{"formula": "ordered Al0.25Ga0.75Te0.5S0.25Se0.25", "sg": "No. 8", "xc": "rev-vdW-DF2", "calculated bandgap energy [eV]": 0.7}
{"formula": "InGa2BAs4(010) slab", "sg": "No. 8", "case": "thickness t = 9.8 Å", "xc": "HSE06", "calculated bandgap energy [eV]": 1.2}
{"formula": "La3Mn2N5", "sg": "No. 71", "xc": "PBEsol+SOC", "remark": "not the ground state", "near-Fermi-level density of states (DOS, window half-width ≈ 0.2 eV) [states/eV per atom]": 0.538, "maximum site-projected spin moment [Bohr magnetons]": 1.864, "maximum absolute site-resolved orbital moment m_orb [Bohr magnetons]": 0.023}
{"formula": "InGaZnO4", "sg": "No. 160", "case": "B atom occupying a Ga lattice site, 1/4 substitution", "xc": "r2SCAN", "lattice constant a [Å]": 3.238, "lattice constant c [Å]": 26.13, "average distance from the dopant site to its 5 nearest neighbors [Å]": 1.766, "volume change per atom [%]": -2.980}